- YRhCuZn (F$\bar{4}$3m, No. 216), on the lattice of YRhPdZn: optB88-vdW calculated E$_g$ 0.00 eV